Co7Cu (No. 225) / PBEsol+SOC / magnetization M 1.36 μB per atom
Bi6S2Te7 (No. 12) / LDA (remark: doubtful: it includes the strain energy of another functional's geometry) / formation enthalpy -0.25 eV/atom
La2Pd4Al3Si (No. 115) / PBEsol / atomic volume 18.9 Å³/atom
BaNiPdP4 (I-4m2), -1.5% uniaxial strain along [100] / rev-vdW-DF2 / average DOS within approximately ±0.2 eV of the Fermi level 0.350 states/eV per atom
Cd2HgSeTe2 (No. 44) / r²SCAN+SOC / atomic volume 26.6 Å³/atom
Mg4TiAg5 (No. 123) / PET-OMat-S (machine-learned potential) (remark: doubtful: it relaxed to a cell whose proportions differ from the given one's by over 8%; without LO-TO splitting) / ω_max(Γ) 227 cm⁻¹
FeIr6Al (No. 123), spins up-up-down / SOGGA / calculated band gap 0.00 eV
TiNi2Pt (P4/mmm) / PET-MAD-S 1.6 (machine-learned potential) / atomic volume 12.7 Å³/atom
GaAl4As2Sb3 (I-4m2), -1% biaxial strain in the (001) plane / PET-OMat-S+D3(BJ) (machine-learned potential) / E_strain 1.479 meV per atom / ⟨σ∥⟩ (tension positive) -0.895 GPa
Hf3Zr3PtPd (No. 146) / r2SCAN / bulk modulus 136 GPa
K2UO4 (No. 139), +3% biaxial strain in the (100) plane / DSH / calculated minimum direct energy gap 6.318 eV
TiNiGe4 (No. 22) / PBEsol+DMFT / calculated band gap 0.00 eV
Hg6S4SeTe (No. 156), -2% uniaxial strain along [11-20] / PBEsol / atomic volume 27.4 Å³/atom
Kr (No. 194) / PET-OMAD-S+D3(BJ) (machine-learned potential) / atomic volume 138.3 Å³/atom
RuPt8 (No. 139) / MACE-MPA-0 (machine-learned potential) / lowest Γ-point phonon frequency excluding acoustic modes (imaginary reported as negative) 85.44 cm⁻¹
BiScTe3 (No. 160) / r2SCAN / conduction-band effective mass 0.12 m0